Simulation summary

Task: estimate the HISS result for a near-interface N dangling bond with mixed back bonds (two Si, one Ga) for Si3N4 on polar-oriented GaN (1.1 Å into the amorphous Si3N4 from interface 1, the Ga face, (0001), of GaN against Si3N4, total charge +1, reaction: N-H + H on an anion → bare N + H2) (remark: one path at one site in one model; not checked against measurements).
Answer: energy of the initial configuration referenced to the lone neutral dangling bond, a free H2 molecule and a hole at the GaN VBM -4.03 eV